DFT results

Compound  System  Functional  Remark  Result
amorphous InGaZnO4  Zn atom (bonded to 4 O; 3.43 Å from the defect) at interstitial H (charge +1; as a hydroxyl; nearest metals Ga at 2.5 Å, Ga at 2.6 Å, In at 2.6 Å, Ga at 2.9 Å and Zn at 3.1 Å)  HSE06 on r2SCAN geometries  such values missed their lab check; a learned potential made the glass  ⁶⁷Zn C_Q 21.1 MHz
amorphous 1:2:1 indium-gallium-zinc oxide  Zn atom (bonded to 4 O at 1.89 to 2.10 Å), pristine structure from quench run 2  DFT-r2SCAN  such values missed their lab check; a learned potential made the glass  ⁶⁷Zn C_Q 22.6 MHz; electric-field-gradient (EFG) asymmetry η 0.83
amorphous In-Ga-Zn oxide (In:Ga:Zn = 2:1:1)  Zn atom (bonded to 5 O; 3.41 Å from the defect) at interstitial H (charge -1; as H on metal; nearest metals Ga at 1.7 Å, Ga at 1.7 Å, Ga at 2.8 Å, Ga at 3.1 Å and Zn at 3.3 Å)  HSE06 on r2SCAN geometries  such values missed their lab check; a learned potential made the glass; usually not the lowest form at this charge  ⁶⁷Zn C_Q -41.8 MHz
amorphous In-Zn-O with In:Zn = 1:5  Zn atom (bonded to 4 O at 1.92 to 2.06 Å) (the higher in coupling of 2 such), pristine structure from quench run 1  DFT-r2SCAN  such values missed their lab check; a learned potential made the glass  ⁶⁷Zn C_Q 26.4 MHz; electric-field-gradient (EFG) asymmetry η 0.71
amorphous In-Zn oxide (In:Zn = 1:1)  Zn atom (bonded to 4 O at 1.91 to 2.06 Å), defect-free, quenched sample 2  r2SCAN with semicore states  such values missed their lab check; a learned potential made the glass  ⁶⁷Zn C_Q -13.1 MHz
amorphous 1:3:2 indium-gallium-zinc oxide  Zn atom (bonded to 4 O at 1.94 to 2.05 Å), pristine structure from quench run 3  HSE06 on r2SCAN geometries  such values missed their lab check; a learned potential made the glass  ⁶⁷Zn C_Q 14.1 MHz
amorphous 1:1:2 indium-gallium-zinc oxide  Zn atom (bonded to 4 O; 3.77 Å from the defect) at an O vacancy holding two H (charge +2; as one H on metal and a hydroxyl; the missing O was bonded to 2 In and 2 Zn; nearest metals In at 2.0 Å, Zn at 2.5 Å, In at 2.8 Å, Zn at 3.1 Å and Zn at 3.5 Å)  LAK on r2SCAN geometries  such values missed their lab check; a learned potential made the glass  ⁶⁷Zn C_Q -18.9 MHz
amorphous In-Zn oxide (In:Zn = 1:2)  Zn atom (bonded to 4 O; 2.83 Å from the defect) at interstitial H (charge -1; as H on metal; nearest metals Zn at 1.5 Å, In at 2.2 Å, Zn at 2.5 Å, In at 2.6 Å and Zn at 2.8 Å)  LAK on r2SCAN geometries  such values missed their lab check; a learned potential made the glass; usually not the lowest form at this charge; includes a lasting rearrangement of the glass  ⁶⁷Zn C_Q 19.2 MHz
amorphous In-Zn oxide (In:Zn = 1:3)  Zn atom (bonded to 4 O; 3.41 Å from the defect) at an O vacancy holding two H (charge +2; as one H on metal and a hydroxyl; the missing O was bonded to 2 In and 2 Zn; nearest metals Zn at 1.8 Å, Zn at 2.3 Å, In at 2.5 Å, In at 2.6 Å and Zn at 2.8 Å)  DFT-r2SCAN  such values missed their lab check; a learned potential made the glass  ⁶⁷Zn C_Q 35.5 MHz; electric-field-gradient (EFG) asymmetry η 0.63
amorphous 5:1:6 indium-gallium-zinc oxide  Zn atom (bonded to 4 O; 3.70 Å from the defect) at an O vacancy (charge 0; the missing O was bonded to 2 In and 2 Zn; nearest metals In at 1.4 Å, Zn at 2.2 Å, Zn at 2.6 Å, Zn at 2.6 Å and In at 2.7 Å)  DFT-r2SCAN  such values missed their lab check; a learned potential made the glass  ⁶⁷Zn C_Q 14.9 MHz; electric-field-gradient (EFG) asymmetry η 0.39
amorphous 4:2:3 indium-gallium-zinc oxide  Zn atom (with a share of the trapped electrons; neighbours O at 1.94, 2.07 and 2.08 Å; nearest metal In at 2.78 Å; 2.22 Å from the defect) at an O vacancy holding one H (charge -1; as H on metal; the missing O was bonded to 2 In and 2 Zn; nearest metals In at 2.1 Å, Zn at 2.2 Å, Zn at 2.3 Å, In at 2.4 Å and In at 2.8 Å)  DFT-r2SCAN  such values missed their lab check; a learned potential made the glass; it may ionize in a larger cell; metals trap two of the electrons, and in HSE06 such forms are almost never as stable as charge +1  ⁶⁷Zn C_Q 12.9 MHz; electric-field-gradient (EFG) asymmetry η 0.89
amorphous Ga-Zn oxide (Ga:Zn = 1:1)  Zn atom (bonded to 3 O; to 4 O without the defect; 2.94 Å from the defect) at an O vacancy holding two H (charge +2; as one H on metal and a hydroxyl; the missing O was bonded to 2 Ga and 2 Zn; nearest metals Ga at 1.8 Å, Zn at 2.6 Å, Zn at 2.9 Å, Ga at 3.0 Å and Zn at 3.1 Å)  DFT-r2SCAN  such values missed their lab check; a learned potential made the glass  ⁶⁷Zn C_Q 46.9 MHz; electric-field-gradient (EFG) asymmetry η 0.53
amorphous Ga-Zn-O with Ga:Zn = 1:5  Zn atom (bonded to 4 O; 3.85 Å from the defect) at an O vacancy holding one H (charge -1; as H on metal; the missing O was bonded to 4 Zn; nearest metals Zn at 1.4 Å, Zn at 1.6 Å, Zn at 1.8 Å, Zn at 2.2 Å and Zn at 3.6 Å)  DFT-r2SCAN  such values missed their lab check; a learned potential made the glass; metals trap two of the electrons, and in HSE06 such forms are almost never as stable as charge +1; the sign means little, as η is near 1  ⁶⁷Zn C_Q 34.9 MHz; electric-field-gradient (EFG) asymmetry η 0.96
amorphous 1:1:4 indium-gallium-zinc oxide  Zn atom (bonded to 4 O; 3.24 Å from the defect) at an O vacancy holding one H (charge -1; as H on metal; the missing O was bonded to 1 Ga and 3 Zn; nearest metals Ga at 1.7 Å, Zn at 2.0 Å, Zn at 2.5 Å, Zn at 2.6 Å and Zn at 3.3 Å)  LAK on r2SCAN geometries  such values missed their lab check; a learned potential made the glass; it may ionize in a larger cell; metals trap two of the electrons, and in HSE06 such forms are almost never as stable as charge +1; includes a lasting rearrangement of the glass  ⁶⁷Zn C_Q -20.4 MHz
amorphous 1:3:6 indium-gallium-zinc oxide  Zn atom (bonded to 4 O at 1.91 to 2.05 Å), pristine structure from quench run 3  LAK on r2SCAN geometries  such values missed their lab check; a learned potential made the glass  ⁶⁷Zn C_Q 19.1 MHz
amorphous In-Ga-Zn oxide (In:Ga:Zn = 4:1:1)  Zn atom (bonded to 4 O; 3.73 Å from the defect) at an O vacancy (charge 0; the missing O was bonded to 1 In, 1 Ga and 2 Zn; nearest metals Ga at 1.6 Å, In at 1.7 Å, Zn at 2.4 Å, Zn at 2.5 Å and Zn at 3.5 Å)  LAK on r2SCAN geometries  such values missed their lab check; a learned potential made the glass; the sign means little, as η is near 1  ⁶⁷Zn C_Q 21.7 MHz